InGa3Se4 (Cm), sheet, 1 layer
functional: PBE+D3
computed direct gap Eg,dir: 1.893 eV

Hf3ZrN4 (Imm2), (100) surface, 6.3 Å film
functional: GGA-PBE
work function: 3.91 eV